r²SCAN predicts that a Zn atom (with a share of the trapped electrons; neighbours O at 1.95, 1.96 and 2.01 Å; nearest metal In at 2.77 Å; 2.07 Å from the defect) at an O vacancy (charge 0; the missing O was bonded to 2 In and 2 Zn; nearest metals In at 1.7 Å, Zn at 1.9 Å, Zn at 2.1 Å, In at 2.9 Å and Zn at 3.2 Å) in a-In-Zn-O (cation ratio In:Zn = 1:5) (remark: a learned potential made the glass; it may ionize in a larger cell) has a gain of s electrons in the atom's sphere (relative to the same atom without the defect) of 0.05.
r²SCAN predicts that a Ga atom (with a share of the trapped electrons; neighbours O at 1.86, 1.88 and 2.03 Å; nearest metal Ga at 2.55 Å; 1.73 Å from the defect) at an O vacancy holding one H (charge -1; as H on metal; the missing O was bonded to 3 Ga; nearest metals Ga at 1.6 Å, Ga at 1.7 Å, Ga at 2.2 Å, Zn at 3.3 Å and Ga at 3.5 Å) in a-Ga-Zn-O (cation ratio Ga:Zn = 2:1) (remark: a learned potential made the glass; metals trap two of the electrons) has a gain of s electrons in the atom's sphere (relative to the same atom without the defect) of 0.09.